According to PBE+D3(BJ), ordered Mo$_{0.75}$W$_{0.25}$Se$_2$ (Imm2) (+1.2% biaxial strain in the (010) plane) has a computed E$_{gap}$ of 0.73 eV.

According to DFT-PBEsol, Zr$_2$Te$_3$ (R$\bar{3}$) (+1% uniaxial strain along [0001]) has a computed E$_{gap}$ of 0.00 eV.

At the DFT (r2SCAN) level, La2ScFeO6 (R-3) (at 5 GPa) (remark: doubtful: the run may have ended in a false, metastable or unconverged electronic or spin state) shows a computed E$_{gap}$ of 0.00 eV.

According to DFT-PBE, AgGaAsCl (I2$_1$2$_1$2$_1$) has a computed E$_{gap}$ of 0.41 eV.